First-principles data

According to r²SCAN+D3(BJ), SnMoS3Te (P3m1) (at 4 GPa) (remark: doubtful) has a D(E) averaged from about 0.2 eV below to about 0.2 eV above EF of 0.354 states/eV per atom.
According to HSE03, LaMo10Sc (I4/mmm, No. 139) has a calculated electronic band gap of 0.00 eV.